Calculated properties

At the PBE level, zinc oxide (ZnO) (space group F-43m) shows an energy relative to the P42/mnm structure of -16.16 meV/atom.